DFT results

Compound; Symmetry; Theory; B0 [GPa]
Cd2GeAs4; No. 62; r²SCAN; 50